Computed values

Formula	Case	Method	Remark	Decadic logarithm of the forward rate constant in 1/s, corrected for zero-point energy, at 125 °C	Decadic logarithm of the forward rate constant in 1/s, corrected for zero-point energy, at 400 °C	Common logarithm of the zero-point-corrected back-reaction rate in s⁻¹ at 125 °C	Common logarithm of the zero-point-corrected back-reaction rate in s⁻¹ at 400 °C
Si dangling bond backed by two O and one Si near the SiO$_2$/Si(110) interface	1.4 Å into the amorphous SiO2 from interface 1, total charge 0, reaction: Si• + H2 → Si-H + H	r²SCAN+rVV10 + transition-state theory with a kT/h prefactor	one path at one site in one model; the released atom ends up bonded, not free; the same calculation in HSE06 missed its lab check	3.8	7.7	4.8	8.3